Ba3SrTa2O9 (P63/mmc, no. 194), Ba vacancy diffusion, ion charge: 2, path: the easiest by r2SCAN on a learned potential's paths → E_mig 2.03 eV